Compound & Space group & Method & DOS(E$_{F}$) [per eV per atom] \\
\hline
trigonal Sr$_{2}$Ni$_{3}$CuGe$_{2}$ & P3m1 & DFT (r2SCAN) & 0.49 \\